Calculated properties

Within PBE+D4, an isolated sheet of monoclinic BiSb₅Te₉ (Cm) (1-layer) is found to have a VBM depth below vacuum of 4.99 eV. Within HSE06@PBE, the (100) surface of orthorhombic MgGeN2 (Pna21) (13.7 Å film) is found to have a VBM depth below vacuum of 5.76 eV.